Calculated properties

Within GGA-PBEsol, Fe2Si [P-3m1] (-1.6% uniaxial strain along [0001]) is found to have a density of states within about 0.2 eV of the Fermi energy of 0.570 states/eV per atom, a spin polarization P close to the Fermi level of 53.40 %, a largest local magnetic moment (spin contribution) of 2.504 μB, a magnetocrystalline anisotropy energy (positive for an easy axis) of -0.047 meV atom⁻¹, an E_MCA/V (easy axis positive) of -0.735 MJ/m³ and a mL (most magnetic element) of 0.014 μB.
ordered FeSi0.25Ge0.75 [Cm] (FM spin arrangement) was studied in rMS-RPBEl, where its net spin moment equals 0.7 Bohr magnetons per atom.
C10H8BrN3O2 [P2_1/m] (under biaxial strain of +2% in the (001) plane, other dimensions fixed) was studied in HSE06+D3(BJ) (remark: doubtful: the k-points may have missed a band edge, or a crossing of bands), where its hole effective mass (harmonic mean over directions) equals 4.828 m₀.
CNb2 [P-3m1] was studied in GGA-PBEsol, where its V/N equals 14 Å³ per atom.
Within r²SCAN, AgNCO [R3m] is found to have a V/N of 15 Å³ per atom.
FeCo4Pt intermetallic [P6/mmm] was studied in GGA-PBEsol, where its density of states within about 0.2 eV of the Fermi energy equals 0.810 states/eV per atom, its spin polarization P close to the Fermi level equals -66.74 %, its largest local magnetic moment (spin contribution) equals 2.631 μB, its magnetocrystalline anisotropy energy (positive for an easy axis) equals -0.975 meV atom⁻¹, its E_MCA/V (easy axis positive) equals -13.60 MJ/m³ and its mL (most magnetic element) equals 0.049 μB.
BaSrLaRuO6 [F-43m] was studied in r²SCAN (remark: not the ground state; doubtful), where its hole effective mass (harmonic mean over directions) equals 1.942 m₀.
Within MACE-MPA-0 (machine-learned potential), SrY2S3 [P-3m1] (P-3m1 order with 17% unlike pairs) is found to have an E_form of -2.0 eV/atom.
Co2Ni3Pd3 intermetallic [P2/m] (uniaxially strained by -2% along [010]) was studied in r²SCAN, where its density of states within about 0.2 eV of the Fermi energy equals 0.955 states/eV per atom, its spin polarization P close to the Fermi level equals -72.89 % and its largest local magnetic moment (spin contribution) equals 2.030 μB.
tantalum nitride (TaN) [P6_3/mmc] was studied in r²SCAN, where its density of states within about 0.2 eV of the Fermi energy equals 0.439 states/eV per atom.
alpha-NbO2 [I4_1/a] ((001) biaxial strain, ε = +0.5%) was studied in MACE-MPA-0 (machine-learned potential), where its minimum optical phonon frequency ω_min at the Γ point (imaginary modes negative) equals 67.76 cm-1.
Pb2HgTe2Cl2 [C2/m] was studied in GGA-PBEsol, where its E_form equals -0.5 eV/atom.
Within GGA-PBEsol, ZrGe2 [P6/mmm] is found to have a density of states within about 0.2 eV of the Fermi energy of 0.561 states/eV per atom, a mean carrier speed at the Fermi energy of 6.415 10⁵ m/s and a total-energy difference E − E_P6222 of 437.9 meV atom⁻¹.
barium titanium selenide (BaTiSe3) [P3m1] was studied in GGA-PBEsol, where its minimum optical phonon frequency ω_min at the Γ point (imaginary modes negative) equals 77.85 cm-1.
C14H16Cu2N8S4 [P-1] (at 1.5 GPa) was studied in HLE16, where its net spin moment equals 0.0 Bohr magnetons per atom.
NbW6Al intermetallic [R-3m] was studied in HSE06, where its E_form equals 0.0 eV/atom.
Within rVV10, C2H6Cl5TaTe [Cmc21] (at 2 GPa) is found to have a calculated energy band gap of 1.6 eV.
lithium yttrium ruthenium oxide (LiY2RuO6) [C2/m] (under 20 GPa) was studied in GGA-PBEsol, where its V/N equals 10 Å³ per atom.
calcium manganese chloride (Ca2MnCl6) [R-3] was studied in LDA, where its E_form equals -2.1 eV/atom.
platinum sulfide (PtS2) [P-3m1] (constrained to the NiS2 lattice) was studied in r2SCAN+D3(BJ), where its compression modulus equals 114 GPa.
potassium barium phosphide (KBaP) [F-43m] was studied in GGA-PBEsol, where its Hill shear modulus equals 12.36 GPa, its VRH-averaged elastic modulus E equals 32.07 GPa, its elastic tensor component C11 equals 50.09 GPa, its elastic tensor component C12 equals 14.48 GPa and its elastic tensor component C44 equals 9.65 GPa.
Ti2Ta3Hf3 intermetallic [Immm] was studied in r²SCAN, where its density of states within about 0.2 eV of the Fermi energy equals 1.744 states/eV per atom.
Within r²SCAN, TiNbN2 [R-3m] is found to have an E_form of -1.6 eV/atom.
Within HSE06, Ag4Cd2SiGeSe4Te4 [C2] is found to have a calculated direct gap Eg,dir of 1.243 eV and a hole effective mass (harmonic mean over directions) of 0.290 m₀.